Simulation summary

1. Mo4O7 (P-1, No. 2): r2SCAN formation enthalpy -2.01 eV/atom
2. SrGeB2O6 (R-3, No. 148): r2SCAN+rVV10 formation enthalpy -2.64 eV/atom
3. HfMgAc2Te6 (P2_1/c, No. 14): r2SCAN+rVV10 formation enthalpy -1.45 eV/atom
4. Rh7Au5Be10 (Amm2): r2SCAN formation enthalpy -0.52 eV/atom